First-principles data

crystal	space group	system	lab value	functional	remark	result
rock-salt PbTe	Fm-3m	(210) slab, PbTe termination above PbTe, from the bulk band edges	PbTe (Fm-3m): electron affinity 4.7 eV	DFT-HSE06	-	CBM depth below vacuum 3.69 eV
cuprite (Cu2O)	-	complex formed by Cl substituting for O and N substituting for O	-	DFT-HSE06	Cl_O–N_O can rearrange into a lower defect	spin magnetic moment in the +1 charge state 1 μ_B; spin magnetic moment in the 0 charge state 0 μ_B
CMo2	Pbcn	vacancy-mediated Mo self-diffusion, path: the easiest that leads in all three directions	-	r2SCAN on a learned potential's paths	-	3D migration barrier 2.61 eV
NiAl3	Pnma	(110) surface, ending in NiAl over 2 Al	-	DFT-r2SCAN	-	outward displacement of the outermost Ni atoms relative to the slab centre -0.14 Å; outward displacement of the outermost Al atoms relative to the slab centre -0.16 Å